First-principles data

With optB88-vdW, we obtain for Ce$_2$CuO$_4$ [No. 139] a net magnetic moment μ of 0.20 Bohr magnetons per atom. With r²SCAN, we obtain for Co3PdPt2 [Amm2] a net magnetic moment μ of 1.22 Bohr magnetons per atom. With HSE, we obtain for MnAu$_8$Cu$_2$ [No. 12] ((100)-plane biaxial strain: -1.5%) a net magnetic moment μ of 0.41 Bohr magnetons per atom. Calculations on C12H36Br2P4Tc [I-42m] (at 1 GPa) with rev-vdW-DF2 yield a net magnetic moment μ of 0.02 Bohr magnetons per atom. Calculations on Pt$_4$NiAl$_2$Co$_3$ [No. 38] with HSE yield a net magnetic moment μ of 0.74 Bohr magnetons per atom. Calculations on UFeAl [No. 189] with PBEsol+SOC (remark: doubtful) yield a net magnetic moment μ of 0.10 Bohr magnetons per atom. With DFT-LDA, we obtain for Fe$_2$Pd$_3$ [No. 63] (moments alternating up-down-up-down) a net magnetic moment μ of 0.00 Bohr magnetons per atom. Calculations on CsNpAgS$_3$ [No. 63] with GGA-PBEsol yield a net magnetic moment μ of 0.50 Bohr magnetons per atom. With GGA-PBEsol, we obtain for Ir$_2$Co$_3$AgNi$_2$Al$_8$ [No. 38] (using the Ir$_2$AgPt$_3$Ni$_2$Al$_8$ cell parameters) a net magnetic moment μ of 0.03 Bohr magnetons per atom. With WC, we obtain for Mo$_2$FeB$_2$ [No. 127] ((110)-plane biaxial strain: +1.6%) a net magnetic moment μ of 0.37 Bohr magnetons per atom. With DFT-LDA, we obtain for CuZnSi2O6 [P3m1] a net magnetic moment μ of 0.10 Bohr magnetons per atom. Calculations on VMn2Si [P4/mmm] (+3% biaxial strain in the (001) plane, other dimensions held) with PBEsol+SOC yield a net magnetic moment μ of 0.23 Bohr magnetons per atom.